{"formula": "Ag2ZnGeS4", "sg": "Pmn21", "xc": "r2SCAN", "ε_∞": 6.32, "ε_0 − ε_∞": 2.63, "index of refraction": 2.51, "birefringence": 0.110, "below-bandgap Fresnel reflectance": 0.186, "electronic polarisability [Å³ per formula unit]": 26.2}
{"formula": "orthorhombic Sn2Ti3O10", "sg": "No. 35", "xc": "HSE06", "ε_∞": 5.04, "index of refraction": 2.25, "birefringence": 0.171, "below-bandgap Fresnel reflectance": 0.147, "electronic polarisability [Å³ per formula unit]": 22.8}
{"formula": "monoclinic Sr5P8", "sg": "No. 12", "xc": "HSE06", "ε_∞": 7.46, "index of refraction": 2.73, "birefringence": 0.019, "below-bandgap Fresnel reflectance": 0.215, "electronic polarisability [Å³ per formula unit]": 54.3}
{"formula": "orthorhombic Ru2CoBa3O9", "sg": "No. 63", "xc": "HSE06", "ε_∞": 5.47, "index of refraction": 2.34, "birefringence": 0.188, "below-bandgap Fresnel reflectance": 0.161, "electronic polarisability [Å³ per formula unit]": 29.2}
{"formula": "tetragonal GaMg2AgSe4", "sg": "No. 121", "xc": "r2SCAN and r2SCAN+rVV10", "ε_∞": 5.54, "ε_0 − ε_∞": 2.40, "index of refraction": 2.35, "birefringence": 0.061, "below-bandgap Fresnel reflectance": 0.163, "electronic polarisability [Å³ per formula unit]": 29.0}
{"formula": "trigonal AlYTeO6", "sg": "No. 163", "xc": "HSE06", "ε_∞": 3.36, "index of refraction": 1.83, "birefringence": 0.055, "below-bandgap Fresnel reflectance": 0.087, "electronic polarisability [Å³ per formula unit]": 11.2}
{"formula": "rhombohedral TaBiBa2O6", "sg": "No. 148", "xc": "HSE06", "ε_∞": 4.82, "index of refraction": 2.20, "birefringence": 0.020, "below-bandgap Fresnel reflectance": 0.140, "electronic polarisability [Å³ per formula unit]": 21.1}
{"formula": "monoclinic HgCu2SiTeS3", "sg": "No. 8", "xc": "r2SCAN", "ε_∞": 9.55, "ε_0 − ε_∞": 6.06, "index of refraction": 3.09, "birefringence": 0.290, "below-bandgap Fresnel reflectance": 0.261, "electronic polarisability [Å³ per formula unit]": 30.1}
{"formula": "monoclinic In3YLa2Te6", "sg": "No. 12", "xc": "r2SCAN and r2SCAN+rVV10", "ε_∞": 10.1, "ε_0 − ε_∞": 13.8, "index of refraction": 3.18, "birefringence": 0.169, "below-bandgap Fresnel reflectance": 0.272, "electronic polarisability [Å³ per formula unit]": 76.3}
{"formula": "CsSmSiS4", "sg": "P212121", "xc": "r2SCAN and r2SCAN+rVV10", "ε_∞": 4.34, "ε_0 − ε_∞": 4.55, "index of refraction": 2.08, "birefringence": 0.212, "below-bandgap Fresnel reflectance": 0.123, "electronic polarisability [Å³ per formula unit]": 23.7}
{"formula": "tetragonal BaTe3", "sg": "No. 113", "xc": "r2SCAN and r2SCAN+rVV10", "ε_∞": 11.3, "ε_0 − ε_∞": 10.1, "index of refraction": 3.35, "birefringence": 0.303, "below-bandgap Fresnel reflectance": 0.292, "electronic polarisability [Å³ per formula unit]": 25.9}
{"formula": "monoclinic Mg2Ca2As3", "sg": "No. 12", "xc": "r2SCAN", "ε_∞": 8.73, "ε_0 − ε_∞": 7.72, "index of refraction": 2.95, "birefringence": 0.239, "below-bandgap Fresnel reflectance": 0.244, "electronic polarisability [Å³ per formula unit]": 28.5}